First-principles data

## SnTe(100)/PbTe(100) heterojunction
r²SCAN+rVV10 with HSE06 band edges results
valence band offset ΔE_v (positive if lower in PbTe): 0.596 eV
conduction band offset ΔE_c (positive if lower in PbTe): 0.465 eV

## Pnma SrNbO3(010) on P4/nmm InBi(001)
r²SCAN+rVV10 results
work of separation W_sep: 1.03 J/m2
shortest nearest-neighbour distance across the interface: 3.11 Å
Φ(SrNbO₃) − Φ(InBi): -1.91 eV

## Ta₂N (space group P3̄m1), NSP calculation
r2SCAN results
mass density: 15.58 g/cc
cohesive energy: 7.81 eV atom⁻¹
electronic density of states at the Fermi level N(E_F): 0.375 per eV per atom
measured: Ta2N (P63/mmc): cohesive energy = 7.98 eV per atom (atomization enthalpy at 298 K, thermochemical cycle); Ta2N (hexagonal, P63/mmc): density = 15600 kg/m³

## Tm(0001)/CaSe(100)
r²SCAN+rVV10 results
remark: this method failed a lab check: work of separation
work of separation W_sep: 1.03 J/m2

## Pca21 HfO2(110) on P4mm BaTiO3(110)
r²SCAN+rVV10 results
work of separation W_sep: 2.04 J/m2
shortest nearest-neighbour distance across the interface: 1.94 Å
interfacial dipole: 0.778 eV

## A15 W3Si (space group Pm-3n)
r2SCAN results
mass density: 16.22 g/cc
formation energy with respect to competing phases: 64 meV atom⁻¹
cohesive energy: 7.20 eV atom⁻¹
electronic density of states at the Fermi level N(E_F): 0.38 per eV per atom
measured: density = 16.2 g/cm³ (X-ray)

## Fm-3m PbS(100) on Fd-3m C(111)
r²SCAN+rVV10 results
shortest nearest-neighbour distance across the interface: 1.85 Å

## Hf6NiGaSb (space group P-6)
r2SCAN results
formation energy from the elements: -0.49 eV atom⁻¹

## KBr(100)/GaSe(0001) (P6₃/mmc)
r²SCAN+rVV10 results
work of separation W_sep: 0.202 J/m2
shortest nearest-neighbour distance across the interface: 3.74 Å
interfacial dipole: -0.199 eV

## Ir(111) deposited on Zn₂PN₃(100)
r²SCAN+rVV10 with HSE06 band edges results
remark: this method failed a lab check: a barrier's change between two metals on one substrate
n-type SBH: 2.32 eV
p-type SBH: 1.90 eV

## ZrSiO₄(100)/PbS(110)
r²SCAN+rVV10 results
work of separation W_sep: 0.890 J/m2
shortest nearest-neighbour distance across the interface: 2.30 Å
interfacial dipole: 0.943 eV

## Ge(111) with an Er₃Si₅ overlayer
r2SCAN results
interfacial energy γ: -0.0974 J/m2

## Sb(011̄5) deposited on BaZrO₃(100)
r²SCAN+rVV10 with HSE06 band edges results
remark: this method failed a lab check: a barrier's change between two metals on one substrate
n-type SBH: 2.36 eV
p-type SBH: 2.32 eV

## Fm-3m PbSe(110) on F-43m ZnTe(110)
r²SCAN+rVV10 results
work of separation W_sep: 0.784 J/m2
shortest nearest-neighbour distance across the interface: 2.46 Å
interfacial dipole: -0.588 eV

## Nb₉AuIn (space group I4mm)
r2SCAN results
shear modulus G: 30 GPa
elastic modulus (E): 86 GPa

## HoRh(111)/CuNbO₃(021)
r²SCAN+rVV10 results
remark: this method failed a lab check: work of separation
work of separation W_sep: 2.81 J/m2

## Fd-3m Si(110) on P21/c Ca3WO6(001)
r²SCAN+rVV10 with HSE06 band edges results
valence band offset ΔE_v (positive if lower in Ca₃WO₆): 3.38 eV
conduction band offset ΔE_c (positive if lower in Ca₃WO₆): -0.128 eV

## Mo(110) on TiO2(110) (rutile structure)
r²SCAN+rVV10 results
equilibrium interface separation d_eq: 1.37 Å

## KCl(100)/InGaSb₂(100) [zincblende (110)], lattice match 2
r²SCAN+rVV10 results
work of separation W_sep: 0.226 J/m2
shortest nearest-neighbour distance across the interface: 2.86 Å
interfacial dipole: -1.22 eV

## SiH (2L)
r²SCAN+rVV10 results
remark: this method failed a lab check: normal stiffness
normal stiffness: 22.6 GPa/nm

## Fe(100)/SrHfO₃(010)
r²SCAN+rVV10 results
shortest nearest-neighbour distance across the interface: 1.96 Å
interfacial dipole: 0.610 eV

## ZrWSi (space group P6̄2m)
PBEsol results
average volume per atom: 16.4 Å³ per atom

## NaCl(100)/Bi₂MoO₆(110) heterojunction
r²SCAN+rVV10 with HSE06 band edges results
valence band offset ΔE_v (positive if lower in Bi₂MoO₆): -0.596 eV
conduction band offset ΔE_c (positive if lower in Bi₂MoO₆): 3.04 eV

## Pm-3m KTaO3(100) on Pnma CaSnO3(010)
r²SCAN+rVV10 with HSE06 band edges results
valence band offset ΔE_v (positive if lower in CaSnO₃): -0.515 eV
conduction band offset ΔE_c (positive if lower in CaSnO₃): -1.29 eV